| compound | case | functional | remark | result |
|---|---|---|---|---|
| interstitial C defect in the near-interface region of an Al2O3/4H-SiC(0001) stack | 2.8 Å into the amorphous Al2O3 from interface 1, the Si face, (0001), of 4H-SiC against Al2O3, bonded to 1 Al + 2 O at charge +2, bonded to 2 Al + 1 H + 1 O at charge -2 | TASK | one site in one model; its rebonding leaves an atom further out short of a bond; the defect moves or rebonds away from this site; its depth differs with its charge; the same calculation in HSE06 missed its lab check | ε(+2/0) − E_VBM, 4H-SiC 0.62 eV |
| Si vacancy with added 2 H near the interface of SiO2 on the polar faces of 4H-SiC | d = 0.7 Å into 4H-SiC, interface 1: SiO2/Si-face 4H-SiC(0001) | TASK | one site in one model; a broken-symmetry spin state; the same calculation in HSE06 missed its lab check | ε(0/-1) − E_VBM, 4H-SiC 1.07 eV |